{"compound": "VMnAc₂O₆", "space_group": "C2/m", "method": "r2SCAN+U", "computed VBM–CBM gap [eV]": 0.90}
{"compound": "In₃Mn₂Cu₃Te₈", "space_group": "C2", "method": "r2SCAN", "computed VBM–CBM gap [eV]": 0.64}
{"compound": "VOCl₂ (vanadyl dichloride)", "space_group": "Imm2", "method": "r2SCAN+U", "computed VBM–CBM gap [eV]": 2.18}
{"compound": "CsTaO₃ (caesium tantalate)", "space_group": "R3m", "method": "r2SCAN", "computed VBM–CBM gap [eV]": 3.71}
{"compound": "MnTbC₂", "space_group": "Amm2", "method": "r2SCAN", "remark": "4f levels left out", "computed VBM–CBM gap [eV]": 0.00}
{"compound": "Cs₄BSe₂I₃", "space_group": "P-62m", "system": "spin polarization neglected", "method": "r2SCAN", "computed VBM–CBM gap [eV]": 2.56}
{"compound": "RbGeTaS₅", "space_group": "P-1", "method": "HSE06", "computed VBM–CBM gap [eV]": 1.65, "expt.": "band gap = 1.92 eV (triclinic)"}
{"compound": "CrNa₂F₆", "space_group": "P4₂/mnm", "method": "r2SCAN", "computed VBM–CBM gap [eV]": 0.71}
{"compound": "MnZr₂", "space_group": "I4/mcm", "method": "PBE", "computed VBM–CBM gap [eV]": 0.00}
{"compound": "Rb2TiSb2S6", "space_group": "P-3", "method": "r2SCAN+rVV10", "computed VBM–CBM gap [eV]": 1.19}
{"compound": "La₂OS", "space_group": "R-3m", "method": "PBE", "computed VBM–CBM gap [eV]": 0.00}
{"compound": "Cu6TaNbSe8", "space_group": "F-43m", "method": "HSE06", "computed VBM–CBM gap [eV]": 2.37}
{"compound": "V₂FeSe₄", "space_group": "Cm", "method": "HSE06", "computed VBM–CBM gap [eV]": 0.68}
{"compound": "AuLaO₂F₂", "space_group": "C2/c", "method": "HSE06", "computed VBM–CBM gap [eV]": 2.38}
{"compound": "KCaP", "space_group": "F-43m", "method": "HSE06", "computed VBM–CBM gap [eV]": 2.26}
{"compound": "LuBiP₂O₈", "space_group": "I-4m2", "method": "HSE06", "computed VBM–CBM gap [eV]": 6.27}